| crystal | space group | method | magnitude of the Mn spin magnetic moment with spin-orbit coupling [μB] |
|---|---|---|---|
| HfMnAl$_5$ | P4/mmm, tetragonal | r²SCAN | 2.28 |